Calculated properties

Within r²SCAN+rVV10, the etch step (*N)3Si(NH2) + H2O(g) → (*N)3Si(OH) + NH3(g) (H2O replacing NH2) on a-Si3N4 with 4.3 NH2/nm² and 4.3 NH/nm² (reacting Si initially has N nearest neighbors at 1.72, 1.75, 1.77 and 1.77 Å and loses its bond to the one at 1.72 Å, 1.16 nm² cell) (remark: its edge-sharing tetrahedra may be unusually reactive; one patch of a glass that a learned potential made; one site of one small amorphous model; the surface is metastable, as it has a lower form) is found to have a length of the newly formed Si–O bond in the product of 1.65 angstrom.